Simulation summary

## MgHgPb₂S₂Se₂ (space group P2/m, monoclinic)
DFT (PBEsol) results
remark: doubtful: the cell and its end members may not have kept one structure
energy of mixing ΔE_mix (reference states: MgPbSSe and HgPbSSe, both in space group P2/m): -16.63 meV/atom